Calculated properties

formula & space group & system & method & remark & result \\
\hline
CaAgBi & P6₃/mmc & r2SCAN structure & r²SCAN & without dispersion, so weakly bound layers or chains may lie too far apart; its Fermi surface is small, so slight doping could change this greatly & average Fermi velocity 4.02 ×10⁵ m/s \\
gas-phase dissociation IrMe(CO) → Ir(CO) + CH3 & - & - & r2SCAN-D4//ωB97X-D3(BJ) & not checked against measurements & bond dissociation energy at 0 K 2.36 eV \\
H-covered Ni(111) at a coverage of 28.9 H atoms/nm², starting from the clean surface & - & reaction H(g) → H(surface), 0.62 nm² cell & rev-vdW-DF2//r2SCAN+rVV10 & r2SCAN+rVV10 missed its lab check; its electronic state is in doubt & mean reaction energy between zero coverage and this coverage -2.74 eV \\
gas-phase reaction Hf(CH3O)(MeCp)2(CH3) + SiH3OH → Hf(OSiH3)(CH3O)(MeCp)2 + CH4 & - & second reactant: a molecular model of a lone silanol, in its smallest model; surface modeled: silica & transition-state theory with Eckart tunneling on ωB97M-V//ωB97X-D3(BJ) & not checked against measurements & common logarithm of the limiting high-pressure reaction probability per collision at 100 °C -11.0; common logarithm of the limiting high-pressure reaction probability per collision at 200 °C -10.3; common logarithm of the limiting high-pressure reaction probability per collision at 300 °C -9.8; common logarithm of the limiting high-pressure reaction probability per collision at 400 °C -9.4 \\